Computed values

We ran r2SCAN on monoclinic YLuGe2O7 [No. 5] and found that its directionally averaged hole effective mass (harmonic mean) is 2.228 mₑ.
When hexagonal La2PdCuGe2 [No. 187] is calculated with MS-PBEl, the mean density of states in a window of roughly ±0.2 eV centred on EF is 0.531 states/eV per atom.
When Fe2Pd4CuPt [Cmmm] (at 4 GPa) is calculated with EAM (force field), the average volume per atom is 13.3 Å³/atom.
When tetragonal silver gallium selenide [No. 115] is calculated with WC (remark: doubtful: it includes the strain energy of another functional's geometry), the relative total energy (I-42d phase taken as zero) is 32.30 meV atom⁻¹.